vdW-DF run on B3N2As (#42) finished: calculated band gap = 0.00 eV
hybrid DFT (HSE06) run on Ga3Al5P7As (#160) finished: calculated band gap = 2.17 eV